DFT results

Compound & Theory & Reactant Li-N distance to the leaving group [Å] & Σ(Wiberg-Mayer bond orders) to the leaving ligand & Reciprocal of the compliance constant of the bond that breaks [N/m] & q_Bader(leaving ligand) in the reactant [e] & Electronic dissociation energy to unrelaxed fragments [kJ/mol] \\
\hline
the gas-phase reaction Li(NH2) → Li + NH2 & PBE0-D3(BJ) & 1.728 & 0.36 & 198 & -0.91 & 288 \\